Relaxed structures from a DFT study of an adlayer of NH3 on Al/Cu-terminated η2-CuAl(001) (axes b < c < a)

They can include metastable forms and reference structures, such as a clean host or a free molecule. Learned potentials proposed many of the starting structures, and made any amorphous part.

A slab (Al60Cu55H3N), relaxed in rev-vdW-DF2 with the first 80 atoms held:
119
Lattice="11.861 0 0 -5.7262 10.3872 0 0 0 27.5" pbc="T T F"
Al 3.222 1.439 6
Cu 5.719 1.651 6.026
Al -0.295 3.516 6
Cu 2.202 3.728 6.026
Al 8.048 5.594 6
Cu -1.315 5.806 6.026
Al 4.531 7.671 6
Cu 7.028 7.883 6.026
Al 1.013 9.749 6
Cu 3.511 9.961 6.026
Al 8.217 1.863 6.053
Al 4.699 3.94 6.053
Al 1.182 6.018 6.053
Al -2.335 8.095 6.053
Al 6.008 10.173 6.053
Cu 1.074 1.818 7.314
Cu 9.417 3.895 7.314
Cu 5.9 5.973 7.314
Cu 2.382 8.05 7.314
Cu -1.135 10.128 7.314
Cu 10.333 1.429 7.399
Cu 6.815 3.507 7.399
Cu 3.298 5.584 7.399
Cu -0.219 7.662 7.399
Cu -3.737 9.739 7.399
Al 5.745 1.694 8.638
Al 2.228 3.772 8.638
Al -1.29 5.849 8.638
Al 7.054 7.926 8.638
Al 3.536 10.004 8.638
Al 2.954 0.985 8.86
Al -0.563 3.063 8.86
Al 7.78 5.14 8.86
Al 4.263 7.217 8.86
Al 0.745 9.295 8.86
Al 0.163 0.276 9.083
Al 8.507 2.353 9.083
Al 4.989 4.431 9.083
Al 1.472 6.508 9.083
Al -2.046 8.586 9.083
Cu 7.436 0.541 10.321
Cu 3.919 2.618 10.321
Cu 0.401 4.696 10.321
Cu -3.116 6.773 10.321
Cu 5.227 8.851 10.321
Cu 4.834 0.152 10.406
Cu 1.317 2.229 10.406
Cu -2.201 4.307 10.406
Cu 6.143 6.384 10.406
Cu 2.625 8.462 10.406
Al 9.552 0.107 11.668
Cu 0.189 0.319 11.694
Al 2.686 0.531 11.72
Al 6.035 2.185 11.668
Cu 8.532 2.397 11.694
Al -0.832 2.608 11.72
Al 2.517 4.262 11.668
Cu 5.015 4.474 11.694
Al 7.512 4.686 11.72
Al -1 6.34 11.668
Cu 1.497 6.551 11.694
Al 3.995 6.763 11.72
Al -4.518 8.417 11.668
Cu -2.02 8.629 11.694
Al 0.477 8.841 11.72
Cu 7.404 0.486 12.982
Cu 3.886 2.564 12.982
Cu 0.369 4.641 12.982
Cu -3.148 6.718 12.982
Cu 5.195 8.796 12.982
Cu 4.802 0.097 13.067
Cu 1.284 2.175 13.067
Cu -2.233 4.252 13.067
Cu 6.111 6.33 13.067
Cu 2.593 8.407 13.067
Al 0.214 0.362 14.305
Al 8.557 2.44 14.305
Al 5.04 4.517 14.305
Al 1.523 6.595 14.305
Al -1.995 8.672 14.305
Al 5.787 1.76 14.538
Al 2.265 3.84 14.538
Al -1.255 5.915 14.538
Al 3.578 10.066 14.539
Al 7.088 7.983 14.551
Al 7.826 5.171 14.742
Al 4.268 7.272 14.742
Al 2.99 1.047 14.772
Al -0.528 3.115 14.756
Al 0.774 9.351 14.756
Cu 10.253 1.301 16.065
Cu 6.731 3.377 16.074
Cu 3.225 5.447 16.074
Cu -0.293 7.529 16.065
Cu -3.813 9.609 16.06
Cu 7.706 0.987 16.188
Cu 4.185 3.068 16.198
Cu 0.662 5.147 16.187
Cu -2.866 7.228 16.187
Cu 5.505 9.29 16.187
Al 0.6 1.03 17.081
Al 8.936 3.088 17.113
Al 5.434 5.184 17.143
Al 1.908 7.239 17.113
Al -1.596 9.333 17.081
Cu 7.879 5.307 17.242
Cu 4.362 7.384 17.242
Cu 3.05 1.149 17.296
Al 5.53 1.322 17.322
Cu -0.471 3.239 17.264
Al 2.005 3.404 17.322
Al -1.524 5.487 17.323
Cu 0.856 9.461 17.264
Al 3.333 9.624 17.323
Al 6.849 7.58 17.43
N 7.24 8.243 19.331
H -4.106 9.134 19.276
H -4.045 7.57 19.851
H 6.372 8.405 19.855

A slab (Al60Cu55H3N), relaxed in rev-vdW-DF2 with the first 80 atoms held:
119
Lattice="11.861 0 0 -5.7262 10.3872 0 0 0 27.5" pbc="T T F"
Al 3.222 1.439 6
Cu 5.719 1.651 6.026
Al -0.295 3.516 6
Cu 2.202 3.728 6.026
Al 8.048 5.594 6
Cu -1.315 5.806 6.026
Al 4.531 7.671 6
Cu 7.028 7.883 6.026
Al 1.013 9.749 6
Cu 3.511 9.961 6.026
Al 8.217 1.863 6.053
Al 4.699 3.94 6.053
Al 1.182 6.018 6.053
Al -2.335 8.095 6.053
Al 6.008 10.173 6.053
Cu 1.074 1.818 7.314
Cu 9.417 3.895 7.314
Cu 5.9 5.973 7.314
Cu 2.382 8.05 7.314
Cu -1.135 10.128 7.314
Cu 10.333 1.429 7.399
Cu 6.815 3.507 7.399
Cu 3.298 5.584 7.399
Cu -0.219 7.662 7.399
Cu -3.737 9.739 7.399
Al 5.745 1.694 8.638
Al 2.228 3.772 8.638
Al -1.29 5.849 8.638
Al 7.054 7.926 8.638
Al 3.536 10.004 8.638
Al 2.954 0.985 8.86
Al -0.563 3.063 8.86
Al 7.78 5.14 8.86
Al 4.263 7.217 8.86
Al 0.745 9.295 8.86
Al 0.163 0.276 9.083
Al 8.507 2.353 9.083
Al 4.989 4.431 9.083
Al 1.472 6.508 9.083
Al -2.046 8.586 9.083
Cu 7.436 0.541 10.321
Cu 3.919 2.618 10.321
Cu 0.401 4.696 10.321
Cu -3.116 6.773 10.321
Cu 5.227 8.851 10.321
Cu 4.834 0.152 10.406
Cu 1.317 2.229 10.406
Cu -2.201 4.307 10.406
Cu 6.143 6.384 10.406
Cu 2.625 8.462 10.406
Al 9.552 0.107 11.668
Cu 0.189 0.319 11.694
Al 2.686 0.531 11.72
Al 6.035 2.185 11.668
Cu 8.532 2.397 11.694
Al -0.832 2.608 11.72
Al 2.517 4.262 11.668
Cu 5.015 4.474 11.694
Al 7.512 4.686 11.72
Al -1 6.34 11.668
Cu 1.497 6.551 11.694
Al 3.995 6.763 11.72
Al -4.518 8.417 11.668
Cu -2.02 8.629 11.694
Al 0.477 8.841 11.72
Cu 7.404 0.486 12.982
Cu 3.886 2.564 12.982
Cu 0.369 4.641 12.982
Cu -3.148 6.718 12.982
Cu 5.195 8.796 12.982
Cu 4.802 0.097 13.067
Cu 1.284 2.175 13.067
Cu -2.233 4.252 13.067
Cu 6.111 6.33 13.067
Cu 2.593 8.407 13.067
Al 0.214 0.362 14.305
Al 8.557 2.44 14.305
Al 5.04 4.517 14.305
Al 1.523 6.595 14.305
Al -1.995 8.672 14.305
Al 5.783 1.768 14.529
Al 2.264 3.837 14.528
Al -1.253 5.911 14.536
Al 7.094 7.99 14.528
Al 3.583 10.074 14.529
Al -0.533 3.106 14.748
Al 7.804 5.188 14.748
Al 2.985 1.036 14.757
Al 4.292 7.269 14.757
Al 0.778 9.35 14.773
Cu 7.688 0.967 16.144
Cu 10.225 1.308 16.089
Cu 6.761 3.354 16.089
Cu 3.218 5.442 16.07
Cu -0.302 7.522 16.081
Cu -3.822 9.6 16.07
Cu 4.174 3.057 16.171
Cu 0.656 5.137 16.174
Cu -2.852 7.209 16.174
Cu 5.488 9.286 16.172
Al 0.573 0.995 17.117
Al 5.42 5.136 17.117
Al 1.898 7.226 17.119
Al -1.623 9.306 17.119
Cu -0.473 3.215 17.244
Cu 7.87 5.292 17.244
Cu 3.035 1.142 17.261
Al 5.504 1.304 17.288
Al 1.992 3.386 17.302
Al -1.55 5.408 17.286
Cu 4.361 7.364 17.261
Al 6.83 7.534 17.302
Cu 0.841 9.457 17.295
Al 3.311 9.604 17.288
Al 8.883 2.991 17.37
H 8.035 1.519 19.324
N 8.541 2.417 19.316
H 9.423 2.295 19.827
H 7.973 3.112 19.814

A slab (Al60Cu55H3N), relaxed in rev-vdW-DF2 with the first 80 atoms held:
119
Lattice="11.861 0 0 -5.7262 10.3872 0 0 0 27.5" pbc="T T F"
Al 3.222 1.439 6
Cu 5.719 1.651 6.026
Al -0.295 3.516 6
Cu 2.202 3.728 6.026
Al 8.048 5.594 6
Cu -1.315 5.806 6.026
Al 4.531 7.671 6
Cu 7.028 7.883 6.026
Al 1.013 9.749 6
Cu 3.511 9.961 6.026
Al 8.217 1.863 6.053
Al 4.699 3.94 6.053
Al 1.182 6.018 6.053
Al -2.335 8.095 6.053
Al 6.008 10.173 6.053
Cu 1.074 1.818 7.314
Cu 9.417 3.895 7.314
Cu 5.9 5.973 7.314
Cu 2.382 8.05 7.314
Cu -1.135 10.128 7.314
Cu 10.333 1.429 7.399
Cu 6.815 3.507 7.399
Cu 3.298 5.584 7.399
Cu -0.219 7.662 7.399
Cu -3.737 9.739 7.399
Al 5.745 1.694 8.638
Al 2.228 3.772 8.638
Al -1.29 5.849 8.638
Al 7.054 7.926 8.638
Al 3.536 10.004 8.638
Al 2.954 0.985 8.86
Al -0.563 3.063 8.86
Al 7.78 5.14 8.86
Al 4.263 7.217 8.86
Al 0.745 9.295 8.86
Al 0.163 0.276 9.083
Al 8.507 2.353 9.083
Al 4.989 4.431 9.083
Al 1.472 6.508 9.083
Al -2.046 8.586 9.083
Cu 7.436 0.541 10.321
Cu 3.919 2.618 10.321
Cu 0.401 4.696 10.321
Cu -3.116 6.773 10.321
Cu 5.227 8.851 10.321
Cu 4.834 0.152 10.406
Cu 1.317 2.229 10.406
Cu -2.201 4.307 10.406
Cu 6.143 6.384 10.406
Cu 2.625 8.462 10.406
Al 9.552 0.107 11.668
Cu 0.189 0.319 11.694
Al 2.686 0.531 11.72
Al 6.035 2.185 11.668
Cu 8.532 2.397 11.694
Al -0.832 2.608 11.72
Al 2.517 4.262 11.668
Cu 5.015 4.474 11.694
Al 7.512 4.686 11.72
Al -1 6.34 11.668
Cu 1.497 6.551 11.694
Al 3.995 6.763 11.72
Al -4.518 8.417 11.668
Cu -2.02 8.629 11.694
Al 0.477 8.841 11.72
Cu 7.404 0.486 12.982
Cu 3.886 2.564 12.982
Cu 0.369 4.641 12.982
Cu -3.148 6.718 12.982
Cu 5.195 8.796 12.982
Cu 4.802 0.097 13.067
Cu 1.284 2.175 13.067
Cu -2.233 4.252 13.067
Cu 6.111 6.33 13.067
Cu 2.593 8.407 13.067
Al 0.214 0.362 14.305
Al 8.557 2.44 14.305
Al 5.04 4.517 14.305
Al 1.523 6.595 14.305
Al -1.995 8.672 14.305
Al 5.786 1.757 14.538
Al 2.269 3.838 14.537
Al -1.252 5.917 14.537
Al 7.088 7.993 14.538
Al 3.57 10.061 14.551
Al 4.308 7.248 14.742
Al 0.75 9.35 14.742
Al 2.982 1.042 14.756
Al -0.527 3.124 14.772
Al 7.816 5.192 14.756
Cu 10.256 1.299 16.06
Cu 6.735 3.378 16.065
Cu 3.213 5.454 16.074
Cu -0.293 7.525 16.074
Cu -3.811 9.606 16.065
Cu 7.714 0.98 16.187
Cu 4.188 3.064 16.187
Cu 0.667 5.145 16.198
Cu -2.856 7.225 16.187
Cu 5.477 9.306 16.187
Al 0.613 1.023 17.081
Al 8.943 3.108 17.081
Al 5.419 5.165 17.112
Al 1.916 7.261 17.143
Al -1.61 9.316 17.113
Cu 4.361 7.384 17.242
Cu 0.844 9.462 17.242
Cu 3.064 1.151 17.264
Al 5.541 1.315 17.323
Cu -0.467 3.226 17.296
Al 2.013 3.399 17.322
Cu 7.873 5.317 17.264
Al -1.512 5.481 17.322
Al 6.819 7.565 17.323
Al 3.331 9.657 17.43
H 9.978 0.814 19.276
N 3.72 10.32 19.331
H 8.578 0.113 19.848
H 4.281 9.639 19.858

A slab (Al60Cu55H3N), relaxed in rev-vdW-DF2 with the first 80 atoms held:
119
Lattice="11.861 0 0 -5.7262 10.3872 0 0 0 27.5" pbc="T T F"
Al 3.222 1.439 6
Cu 5.719 1.651 6.026
Al -0.295 3.516 6
Cu 2.202 3.728 6.026
Al 8.048 5.594 6
Cu -1.315 5.806 6.026
Al 4.531 7.671 6
Cu 7.028 7.883 6.026
Al 1.013 9.749 6
Cu 3.511 9.961 6.026
Al 8.217 1.863 6.053
Al 4.699 3.94 6.053
Al 1.182 6.018 6.053
Al -2.335 8.095 6.053
Al 6.008 10.173 6.053
Cu 1.074 1.818 7.314
Cu 9.417 3.895 7.314
Cu 5.9 5.973 7.314
Cu 2.382 8.05 7.314
Cu -1.135 10.128 7.314
Cu 10.333 1.429 7.399
Cu 6.815 3.507 7.399
Cu 3.298 5.584 7.399
Cu -0.219 7.662 7.399
Cu -3.737 9.739 7.399
Al 5.745 1.694 8.638
Al 2.228 3.772 8.638
Al -1.29 5.849 8.638
Al 7.054 7.926 8.638
Al 3.536 10.004 8.638
Al 2.954 0.985 8.86
Al -0.563 3.063 8.86
Al 7.78 5.14 8.86
Al 4.263 7.217 8.86
Al 0.745 9.295 8.86
Al 0.163 0.276 9.083
Al 8.507 2.353 9.083
Al 4.989 4.431 9.083
Al 1.472 6.508 9.083
Al -2.046 8.586 9.083
Cu 7.436 0.541 10.321
Cu 3.919 2.618 10.321
Cu 0.401 4.696 10.321
Cu -3.116 6.773 10.321
Cu 5.227 8.851 10.321
Cu 4.834 0.152 10.406
Cu 1.317 2.229 10.406
Cu -2.201 4.307 10.406
Cu 6.143 6.384 10.406
Cu 2.625 8.462 10.406
Al 9.552 0.107 11.668
Cu 0.189 0.319 11.694
Al 2.686 0.531 11.72
Al 6.035 2.185 11.668
Cu 8.532 2.397 11.694
Al -0.832 2.608 11.72
Al 2.517 4.262 11.668
Cu 5.015 4.474 11.694
Al 7.512 4.686 11.72
Al -1 6.34 11.668
Cu 1.497 6.551 11.694
Al 3.995 6.763 11.72
Al -4.518 8.417 11.668
Cu -2.02 8.629 11.694
Al 0.477 8.841 11.72
Cu 7.404 0.486 12.982
Cu 3.886 2.564 12.982
Cu 0.369 4.641 12.982
Cu -3.148 6.718 12.982
Cu 5.195 8.796 12.982
Cu 4.802 0.097 13.067
Cu 1.284 2.175 13.067
Cu -2.233 4.252 13.067
Cu 6.111 6.33 13.067
Cu 2.593 8.407 13.067
Al 0.214 0.362 14.305
Al 8.557 2.44 14.305
Al 5.04 4.517 14.305
Al 1.523 6.595 14.305
Al -1.995 8.672 14.305
Al 5.781 1.756 14.536
Al 2.268 3.835 14.528
Al -1.243 5.919 14.529
Al 7.092 8.001 14.529
Al 3.572 10.07 14.528
Al 2.977 1.032 14.748
Al 0.775 9.338 14.748
Al -0.534 3.114 14.757
Al 7.813 5.195 14.773
Al 4.293 7.268 14.757
Cu 10.253 1.288 16.07
Cu 6.733 3.367 16.081
Cu 3.213 5.446 16.07
Cu -2.864 7.2 16.144
Cu -0.327 7.54 16.089
Cu -3.791 9.586 16.09
Cu 7.69 0.982 16.173
Cu 4.182 3.054 16.173
Cu 0.662 5.131 16.171
Cu 5.482 9.289 16.171
Al 0.594 0.981 17.117
Al 8.933 3.071 17.119
Al 5.412 5.15 17.119
Al 1.881 7.227 17.117
Cu 3.043 1.137 17.244
Cu 0.835 9.447 17.244
Al 5.484 1.253 17.285
Cu -0.465 3.209 17.261
Al 2.004 3.379 17.302
Cu 7.875 5.302 17.294
Al -1.515 5.45 17.288
Cu 4.343 7.374 17.261
Al 6.812 7.536 17.288
Al 3.3 9.618 17.302
Al -1.669 9.223 17.37
H -2.548 7.77 19.325
N -2.007 8.647 19.317
H -1.123 8.485 19.813
H -2.539 9.36 19.828

A slab (Al60Cu55H15N5), relaxed in rev-vdW-DF2 with the first 80 atoms held:
135
Lattice="11.861 0 0 -5.7262 10.3872 0 0 0 27.5" pbc="T T F"
Al 3.222 1.439 6
Cu 5.719 1.651 6.026
Al -0.295 3.516 6
Cu 2.202 3.728 6.026
Al 8.048 5.594 6
Cu -1.315 5.806 6.026
Al 4.531 7.671 6
Cu 7.028 7.883 6.026
Al 1.013 9.749 6
Cu 3.511 9.961 6.026
Al 8.217 1.863 6.053
Al 4.699 3.94 6.053
Al 1.182 6.018 6.053
Al -2.335 8.095 6.053
Al 6.008 10.173 6.053
Cu 1.074 1.818 7.314
Cu 9.417 3.895 7.314
Cu 5.9 5.973 7.314
Cu 2.382 8.05 7.314
Cu -1.135 10.128 7.314
Cu 10.333 1.429 7.399
Cu 6.815 3.507 7.399
Cu 3.298 5.584 7.399
Cu -0.219 7.662 7.399
Cu -3.737 9.739 7.399
Al 5.745 1.694 8.638
Al 2.228 3.772 8.638
Al -1.29 5.849 8.638
Al 7.054 7.926 8.638
Al 3.536 10.004 8.638
Al 2.954 0.985 8.86
Al -0.563 3.063 8.86
Al 7.78 5.14 8.86
Al 4.263 7.217 8.86
Al 0.745 9.295 8.86
Al 0.163 0.276 9.083
Al 8.507 2.353 9.083
Al 4.989 4.431 9.083
Al 1.472 6.508 9.083
Al -2.046 8.586 9.083
Cu 7.436 0.541 10.321
Cu 3.919 2.618 10.321
Cu 0.401 4.696 10.321
Cu -3.116 6.773 10.321
Cu 5.227 8.851 10.321
Cu 4.834 0.152 10.406
Cu 1.317 2.229 10.406
Cu -2.201 4.307 10.406
Cu 6.143 6.384 10.406
Cu 2.625 8.462 10.406
Al 9.552 0.107 11.668
Cu 0.189 0.319 11.694
Al 2.686 0.531 11.72
Al 6.035 2.185 11.668
Cu 8.532 2.397 11.694
Al -0.832 2.608 11.72
Al 2.517 4.262 11.668
Cu 5.015 4.474 11.694
Al 7.512 4.686 11.72
Al -1 6.34 11.668
Cu 1.497 6.551 11.694
Al 3.995 6.763 11.72
Al -4.518 8.417 11.668
Cu -2.02 8.629 11.694
Al 0.477 8.841 11.72
Cu 7.404 0.486 12.982
Cu 3.886 2.564 12.982
Cu 0.369 4.641 12.982
Cu -3.148 6.718 12.982
Cu 5.195 8.796 12.982
Cu 4.802 0.097 13.067
Cu 1.284 2.175 13.067
Cu -2.233 4.252 13.067
Cu 6.111 6.33 13.067
Cu 2.593 8.407 13.067
Al 0.214 0.362 14.305
Al 8.557 2.44 14.305
Al 5.04 4.517 14.305
Al 1.523 6.595 14.305
Al -1.995 8.672 14.305
Al 5.782 1.755 14.522
Al 2.267 3.837 14.517
Al -1.257 5.905 14.532
Al 7.092 7.991 14.519
Al 3.573 10.066 14.522
Al 2.973 1.021 14.742
Al -0.542 3.094 14.737
Al 7.796 5.174 14.735
Al 4.284 7.251 14.742
Al 0.765 9.328 14.737
Cu 7.675 0.944 16.106
Cu 10.242 1.273 16.082
Cu 4.16 3.023 16.105
Cu 6.724 3.35 16.081
Cu 0.64 5.101 16.104
Cu 3.207 5.428 16.088
Cu -2.875 7.178 16.105
Cu -0.308 7.508 16.079
Cu 5.467 9.256 16.105
Cu -3.828 9.584 16.086
Cu 3.03 1.107 17.235
Cu -0.493 3.187 17.224
Al 1.954 3.308 17.25
Cu 7.856 5.26 17.22
Cu 4.335 7.342 17.234
Cu 0.816 9.415 17.227
Al 0.526 0.891 17.31
Al 5.47 1.228 17.261
Al 8.868 2.965 17.316
Al 5.355 5.045 17.307
Al -1.563 5.387 17.281
Al 1.835 7.117 17.32
Al 6.78 7.462 17.253
Al -1.685 9.195 17.321
Al 3.263 9.537 17.259
N 8.485 2.299 19.245
N 0.192 0.319 19.277
H 4.451 3.614 19.291
N 5.035 4.467 19.276
H 0.478 6.091 19.268
N 1.43 6.498 19.256
N -2.053 8.539 19.252
H 5.794 9.82 19.288
H 8.912 1.37 19.377
H 7.47 2.163 19.366
H -1.673 7.586 19.362
H -3.069 8.459 19.407
H 2.072 5.755 19.556
H 5.93 4.273 19.738
H 1.086 0.185 19.763
H -0.337 1.043 19.776
H 4.566 5.218 19.797
H 1.483 7.281 19.918
H 8.839 2.949 19.958
H -1.641 9.162 19.957

A slab (Al60Cu55H15N5), relaxed in rev-vdW-DF2 with the first 80 atoms held:
135
Lattice="11.861 0 0 -5.7262 10.3872 0 0 0 27.5" pbc="T T F"
Al 3.222 1.439 6
Cu 5.719 1.651 6.026
Al -0.295 3.516 6
Cu 2.202 3.728 6.026
Al 8.048 5.594 6
Cu -1.315 5.806 6.026
Al 4.531 7.671 6
Cu 7.028 7.883 6.026
Al 1.013 9.749 6
Cu 3.511 9.961 6.026
Al 8.217 1.863 6.053
Al 4.699 3.94 6.053
Al 1.182 6.018 6.053
Al -2.335 8.095 6.053
Al 6.008 10.173 6.053
Cu 1.074 1.818 7.314
Cu 9.417 3.895 7.314
Cu 5.9 5.973 7.314
Cu 2.382 8.05 7.314
Cu -1.135 10.128 7.314
Cu 10.333 1.429 7.399
Cu 6.815 3.507 7.399
Cu 3.298 5.584 7.399
Cu -0.219 7.662 7.399
Cu -3.737 9.739 7.399
Al 5.745 1.694 8.638
Al 2.228 3.772 8.638
Al -1.29 5.849 8.638
Al 7.054 7.926 8.638
Al 3.536 10.004 8.638
Al 2.954 0.985 8.86
Al -0.563 3.063 8.86
Al 7.78 5.14 8.86
Al 4.263 7.217 8.86
Al 0.745 9.295 8.86
Al 0.163 0.276 9.083
Al 8.507 2.353 9.083
Al 4.989 4.431 9.083
Al 1.472 6.508 9.083
Al -2.046 8.586 9.083
Cu 7.436 0.541 10.321
Cu 3.919 2.618 10.321
Cu 0.401 4.696 10.321
Cu -3.116 6.773 10.321
Cu 5.227 8.851 10.321
Cu 4.834 0.152 10.406
Cu 1.317 2.229 10.406
Cu -2.201 4.307 10.406
Cu 6.143 6.384 10.406
Cu 2.625 8.462 10.406
Al 9.552 0.107 11.668
Cu 0.189 0.319 11.694
Al 2.686 0.531 11.72
Al 6.035 2.185 11.668
Cu 8.532 2.397 11.694
Al -0.832 2.608 11.72
Al 2.517 4.262 11.668
Cu 5.015 4.474 11.694
Al 7.512 4.686 11.72
Al -1 6.34 11.668
Cu 1.497 6.551 11.694
Al 3.995 6.763 11.72
Al -4.518 8.417 11.668
Cu -2.02 8.629 11.694
Al 0.477 8.841 11.72
Cu 7.404 0.486 12.982
Cu 3.886 2.564 12.982
Cu 0.369 4.641 12.982
Cu -3.148 6.718 12.982
Cu 5.195 8.796 12.982
Cu 4.802 0.097 13.067
Cu 1.284 2.175 13.067
Cu -2.233 4.252 13.067
Cu 6.111 6.33 13.067
Cu 2.593 8.407 13.067
Al 0.214 0.362 14.305
Al 8.557 2.44 14.305
Al 5.04 4.517 14.305
Al 1.523 6.595 14.305
Al -1.995 8.672 14.305
Al 5.783 1.76 14.517
Al 2.263 3.833 14.522
Al -1.253 5.911 14.522
Al 7.092 7.991 14.519
Al 3.569 10.06 14.532
Al 2.977 1.019 14.742
Al -0.544 3.096 14.736
Al 7.799 5.175 14.742
Al 4.285 7.248 14.735
Al 0.762 9.329 14.737
Cu 7.676 0.946 16.104
Cu 10.242 1.277 16.079
Cu 4.157 3.024 16.105
Cu 6.722 3.351 16.088
Cu 0.639 5.1 16.106
Cu 3.205 5.428 16.081
Cu -2.877 7.179 16.105
Cu -0.312 7.507 16.082
Cu 5.465 9.257 16.105
Cu -3.828 9.584 16.086
Cu 3.025 1.11 17.235
Al 5.471 1.231 17.25
Cu -0.492 3.183 17.227
Cu 7.855 5.263 17.234
Cu 4.331 7.341 17.22
Cu 0.82 9.416 17.225
Al 0.522 0.886 17.321
Al 8.864 2.965 17.32
Al 1.953 3.306 17.261
Al 5.35 5.047 17.307
Al -1.566 5.384 17.259
Al 1.832 7.12 17.316
Al 6.78 7.462 17.253
Al -1.682 9.2 17.31
Al 3.263 9.541 17.281
N 1.434 6.463 19.246
N 0.126 0.246 19.252
H 8.606 1.278 19.263
N 8.524 2.31 19.257
H 4.537 3.565 19.292
N 5 4.488 19.276
H -2.539 7.736 19.287
N -2.022 8.631 19.277
H 10.969 0.121 19.363
H 1.808 5.51 19.368
H 0.415 6.385 19.375
H -5.181 9.704 19.405
H 7.572 2.533 19.571
H 4.395 5.177 19.738
H 5.883 4.442 19.797
H -1.132 8.518 19.776
H -2.571 9.348 19.764
H 9.201 2.718 19.912
H 0.475 0.906 19.957
H 1.83 7.089 19.958

A slab (Al60Cu55H15N5), relaxed in rev-vdW-DF2 with the first 80 atoms held:
135
Lattice="11.861 0 0 -5.7262 10.3872 0 0 0 27.5" pbc="T T F"
Al 3.222 1.439 6
Cu 5.719 1.651 6.026
Al -0.295 3.516 6
Cu 2.202 3.728 6.026
Al 8.048 5.594 6
Cu -1.315 5.806 6.026
Al 4.531 7.671 6
Cu 7.028 7.883 6.026
Al 1.013 9.749 6
Cu 3.511 9.961 6.026
Al 8.217 1.863 6.053
Al 4.699 3.94 6.053
Al 1.182 6.018 6.053
Al -2.335 8.095 6.053
Al 6.008 10.173 6.053
Cu 1.074 1.818 7.314
Cu 9.417 3.895 7.314
Cu 5.9 5.973 7.314
Cu 2.382 8.05 7.314
Cu -1.135 10.128 7.314
Cu 10.333 1.429 7.399
Cu 6.815 3.507 7.399
Cu 3.298 5.584 7.399
Cu -0.219 7.662 7.399
Cu -3.737 9.739 7.399
Al 5.745 1.694 8.638
Al 2.228 3.772 8.638
Al -1.29 5.849 8.638
Al 7.054 7.926 8.638
Al 3.536 10.004 8.638
Al 2.954 0.985 8.86
Al -0.563 3.063 8.86
Al 7.78 5.14 8.86
Al 4.263 7.217 8.86
Al 0.745 9.295 8.86
Al 0.163 0.276 9.083
Al 8.507 2.353 9.083
Al 4.989 4.431 9.083
Al 1.472 6.508 9.083
Al -2.046 8.586 9.083
Cu 7.436 0.541 10.321
Cu 3.919 2.618 10.321
Cu 0.401 4.696 10.321
Cu -3.116 6.773 10.321
Cu 5.227 8.851 10.321
Cu 4.834 0.152 10.406
Cu 1.317 2.229 10.406
Cu -2.201 4.307 10.406
Cu 6.143 6.384 10.406
Cu 2.625 8.462 10.406
Al 9.552 0.107 11.668
Cu 0.189 0.319 11.694
Al 2.686 0.531 11.72
Al 6.035 2.185 11.668
Cu 8.532 2.397 11.694
Al -0.832 2.608 11.72
Al 2.517 4.262 11.668
Cu 5.015 4.474 11.694
Al 7.512 4.686 11.72
Al -1 6.34 11.668
Cu 1.497 6.551 11.694
Al 3.995 6.763 11.72
Al -4.518 8.417 11.668
Cu -2.02 8.629 11.694
Al 0.477 8.841 11.72
Cu 7.404 0.486 12.982
Cu 3.886 2.564 12.982
Cu 0.369 4.641 12.982
Cu -3.148 6.718 12.982
Cu 5.195 8.796 12.982
Cu 4.802 0.097 13.067
Cu 1.284 2.175 13.067
Cu -2.233 4.252 13.067
Cu 6.111 6.33 13.067
Cu 2.593 8.407 13.067
Al 0.214 0.362 14.305
Al 8.557 2.44 14.305
Al 5.04 4.517 14.305
Al 1.523 6.595 14.305
Al -1.995 8.672 14.305
Al 5.781 1.755 14.553
Al 2.264 3.833 14.554
Al -1.254 5.91 14.553
Al 7.09 7.988 14.554
Al 3.572 10.065 14.554
Al 2.977 1.025 14.734
Al -0.54 3.102 14.733
Al 7.803 5.18 14.734
Al 4.286 7.257 14.733
Al 0.768 9.334 14.734
Cu 10.26 1.304 16.044
Cu 6.742 3.381 16.045
Cu 3.225 5.459 16.044
Cu -0.293 7.536 16.045
Cu -3.81 9.614 16.045
Cu 7.703 0.994 16.201
Cu 4.186 3.071 16.201
Cu 0.668 5.148 16.201
Cu -2.849 7.226 16.202
Cu 5.494 9.303 16.201
Al 0.624 1.057 17.085
Al 8.967 3.134 17.085
Al 5.45 5.211 17.086
Al 1.933 7.29 17.085
Al -1.585 9.366 17.086
Cu 3.054 1.158 17.253
Cu -0.463 3.235 17.253
Cu 7.88 5.312 17.253
Cu 4.363 7.39 17.253
Cu 0.846 9.467 17.253
Al 5.545 1.359 17.428
Al 2.028 3.437 17.429
Al -1.49 5.514 17.428
Al 6.854 7.592 17.429
Al 3.337 9.67 17.429
H 9.814 0.987 19.235
H 6.319 3.05 19.238
H 2.75 5.156 19.236
H -0.703 7.202 19.236
H -4.266 9.3 19.236
N 6.024 2.062 19.319
N 2.509 4.153 19.316
N -1.007 6.216 19.319
N -4.528 8.303 19.317
N 3.818 10.379 19.317
H 6.813 1.528 19.703
H 3.336 3.663 19.678
H -0.223 5.675 19.703
H -3.717 7.795 19.689
H 4.625 9.865 19.691
H 5.238 1.988 19.977
H 1.744 4.032 19.991
H -1.793 6.15 19.977
H 6.558 8.201 19.984
H 3.042 10.284 19.984
